DFT results

compound & system & functional & remark & XPS chemical shift of Hf 4f7/2 from the substrate component [eV] & Hf 4f7/2 BE shift from the substrate line (initial-state part only) [eV] & Hf 4f7/2 core-level shift from the substrate line (final-state part only) [eV] \\
\hline
pristine monoclinic HfO$_{2}$(-111) & surface Hf atom (bonded to 6 O and H; 1.4 Å below the adsorbate-free surface's top heavy atom; one of 3 alike) beside intact adsorbed Si2H6, adsorbate coverage of 0.76 per nm² & r²SCAN ΔSCF on r²SCAN+rVV10 geometries & its lab check passed, but had no case like this; at best metastable, as a reacted form is lower; less sure for a transition metal in a compound & 0.00 & 0.03 & -0.03 \\